DFT results

When triclinic Ba1 Cu2 Se1 Te3 Ti1 (P1, no. 1) is calculated with PBEsol, the formation enthalpy is -0.71 eV/atom.
When monoclinic B3 In1 N4 (Pm, no. 6) is calculated with HSE06, the formation enthalpy is -0.47 eV/atom.
We ran PBEsol on hexagonal B1 Cs3 O3 (P63/m, no. 176) and found that its formation enthalpy is -1.95 eV/atom.
When B4AsSb3 (I-42m) is calculated with PBEsol, the formation enthalpy is 0.30 eV/atom.
When tetragonal Ni6 Sb1 Si1 (P4/mmm, no. 123) is calculated with optB86b-vdW, the formation enthalpy is -0.29 eV/atom.
We ran r²SCAN on orthorhombic Br1 Cl5 Cs2 Pb2 (Amm2, no. 38) and found that its formation enthalpy is -1.75 eV/atom.
When tetragonal Br6 Rb2 Zr1 (I4/m, no. 87) is calculated with r²SCAN, the formation enthalpy is -1.99 eV/atom.
We ran PET-OMat-S (machine-learned potential) on rhombohedral Cr1 Cu1 Se2 (R3m, no. 160) and found that its formation enthalpy is -0.37 eV/atom.
We ran LDA on monoclinic Ag4 Sb1 Sn1 (C2/m, no. 12) (remark: doubtful: it includes the strain energy of another functional's geometry) and found that its formation enthalpy is 0.05 eV/atom.
We ran HSE06 on rhombohedral F6 Ir1 Rb1 (R-3m, no. 166) and found that its formation enthalpy is -1.99 eV/atom.
We ran HSE06 on orthorhombic Ge2 N2 O1 (Cmc21, no. 36) (remark: doubtful: two programs disagree under PBEsol) and found that its formation enthalpy is -0.59 eV/atom.
We ran MS1 on triclinic Al2 Ca1 Se6 Zn2 (P1, no. 1) (remark: doubtful: it includes the strain energy of another functional's geometry) and found that its formation enthalpy is -0.99 eV/atom.
When tetragonal Nb1 O4 Rh1 (I41md, no. 109) is calculated with PBEsol, the formation enthalpy is -1.91 eV/atom.
We ran PBEsol on hexagonal Cu1 Ga1 Mn1 (P63/mmc, no. 194) and found that its formation enthalpy is -0.07 eV/atom.
When monoclinic Ag2 As1 Ge4 Sb5 (Cm, no. 8) is calculated with HSE06, the formation enthalpy is 0.08 eV/atom.
We ran HSE06 on tetragonal Au1 In3 Sc4 (P4/mmm, no. 123) and found that its formation enthalpy is -0.58 eV/atom.
We ran LDA on tetragonal Ba2 Co1 Cu2 O2 Se2 (I4/mmm, no. 139) (remark: doubtful: it includes the strain energy of another functional's geometry) and found that its formation enthalpy is -1.40 eV/atom.
When orthorhombic Ga1 K1 S3 (Cmc21, no. 36) is calculated with PBEsol, the formation enthalpy is -0.43 eV/atom.
We ran r²SCAN+D3(BJ)-ATM on trigonal Br6 Cd1 In1 Rb1 (P312, no. 149) and found that its formation enthalpy is -1.43 eV/atom.
We ran PBEsol on orthorhombic Ba6 S3 Se5 Zr1 (Fmm2, no. 42) and found that its formation enthalpy is -1.95 eV/atom.
We ran r²SCAN+rVV10 on orthorhombic Co3 Ni1 (Pmmm, no. 47) (remark: doubtful: it includes the strain energy of another functional's geometry) and found that its formation enthalpy is -0.01 eV/atom.
We ran HSE06 on orthorhombic Au8 Ba1 La2 Sr1 (Immm, no. 71) and found that its formation enthalpy is -0.76 eV/atom.
We ran LDA on Cd3ZnS4 (R3m) (remark: doubtful: it includes the strain energy of another functional's geometry) and found that its formation enthalpy is -0.69 eV/atom.
We ran LDA on orthorhombic Al1 V1 (Pmma, no. 51) (remark: doubtful: it includes the strain energy of another functional's geometry) and found that its formation enthalpy is -0.20 eV/atom.